{"compound": "Sc2Hf3Ge4", "space_group": "Pnma", "method": "r2SCAN", "remark": "the magnetic order is undecided", "maximum on-site magnetic moment [Bohr magnetons]": 0.14, "magnetic polarization J [T]": 0.06, "absolute value of the spin polarization at E_F [%]": 8, "min(E_non-FM) − E_FM [meV per magnetic atom]": 1}
{"compound": "orthorhombic MnFeOs2", "space_group": "Cmcm", "method": "r2SCAN", "maximum on-site magnetic moment [Bohr magnetons]": 3.06, "magnetic polarization J [T]": 0.02, "absolute value of the spin polarization at E_F [%]": 13}